Computed values

1. Th5GaSe4 in I4/m: r2SCAN+rVV10 formation enthalpy -1.53 eV atom⁻¹
2. Sr2Mn(OH)6 in P21/c: r2SCAN+U me* (DOS) 0.43 m₀, 300 K effective density of conduction-band states NC 7.2e+18 cm^-3, splitting between the lowest CB and the next like-spin CB 1.60 eV, hole effective mass mh* 23 m₀, density of states effective mass of holes 12 m₀, effective valence band density of states (300 K) 1e+21 cm^-3
3. C9H9ClN2O2 in P-1: r2SCAN+rVV10 N 2p orbital occupancy per atom 3.2, N 2p-band center vs. VBM (occupied states) -4.33 eV, Cl 3p orbital occupancy per atom 5.0, Cl 3p-band center vs. VBM (occupied states) -3.58 eV
4. C10H4Cl5NO2S in P-1: hybrid DFT (HSE06) calculated VBM–CBM gap 3.15 eV
5. Ti3Mo3Ga2 in Pmm2: DFT (r2SCAN) Mo–Mo nearest-neighbor distance 2.39 Å, nearest-neighbour Ti–Mo distance 2.44 Å, Ti–Ti nearest-neighbor distance 2.49 Å, nearest-neighbour Mo–Ga distance 2.76 Å, nearest-neighbour Ti–Ga distance 2.76 Å
6. GaRu in C2/m: DFT (r2SCAN) reflectance at a wavelength of 450 nm 62 %, reflectance at a wavelength of 550 nm 59 %, reflectance at a wavelength of 633 nm 61 %, reflectance at a wavelength of 650 nm 61 %
7. Cu4Tl3NaTe2O12 in C2/m: r2SCAN shifted to the HSE06 gap refractive index n at 4° from [100] (λ = 589 nm) 2.06, refractive index for 589 nm light polarised parallel to the b-axis 2.19, refractive index at 589 nm approximately along c* 2.30
8. Ni2Y3Si4 in C2/m: DFT (r2SCAN) avg. Bader vol. (Y) 15.1 Å^3, avg. Bader vol. (Ni) 15.4 Å^3, avg. Bader vol. (Si) 20.9 Å^3
9. InTi2ScC in P4/mmm: DFT (r2SCAN) volume-normalized absorption cross section of a small nanosphere in water (400–700 nm) 11 μm²/μm³, volume-normalized absorption cross section of a small nanosphere in water (700–1350 nm) 4.0 μm²/μm³
10. Rb3Ce2ScSe6 in C2/m: r2SCAN+rVV10 me* (DOS) 1.8 m₀, 300 K effective density of conduction-band states NC 5.9e+19 cm^-3, splitting between the lowest CB and the next like-spin CB 0.09 eV, density of states effective mass of holes 32 m₀, effective valence band density of states (300 K) 4.6e+21 cm^-3, energy separation to the next valence band of the same spin 1.47 eV
11. VNb2O6 in P42/mnm: r2SCAN+U me* (DOS) 4.4 m₀, 300 K effective density of conduction-band states NC 2.3e+20 cm^-3, splitting between the lowest CB and the next like-spin CB 0.05 eV, hole effective mass mh* 4.2 m₀, density of states effective mass of holes 6.2 m₀, effective valence band density of states (300 K) 3.9e+20 cm^-3
12. Ba2Au3In6 in P-62m: DFT (r2SCAN) density of states at the Fermi level 0.45 per eV per atom
13. TmMgIn in P-62m: DFT (r2SCAN) maximum ρλ over the transport axes 88.4 ×10⁻¹⁶ Ω m²
14. ZnRh2Ca8 in Cm: DFT (r2SCAN) maximum ρλ over the transport axes 34.8 ×10⁻¹⁶ Ω m²
15. SnBaSiSe4 in P21/m: r2SCAN+rVV10 Vzz(Si) 0.75 ×10²¹ V/m², EFG asymmetry (Si) 0.67
16. PtRuSc2 in P4/mmm: DFT (r2SCAN) reflectance at a wavelength of 450 nm 39 %, reflectance at a wavelength of 550 nm 42 %, reflectance at a wavelength of 633 nm 54 %, reflectance at a wavelength of 650 nm 56 %